Simulation summary

PET-OMAD-S (machine-learned potential) predicts that In4P2BiSb (P-4m2) has a C44 of 25.57 GPa, a Poisson's ratio νH in the Hill approximation of 0.321, a vL (polycrystal) of 3.572 km/s, a transverse wave speed cT in a polycrystalline solid of 1.836 km/s and a θD^el of 196.2 K. r2SCAN+SOC gives GaSi₅ (P-6m2) a N(E) within ~0.2 eV of EF of 0.399 states/eV per atom.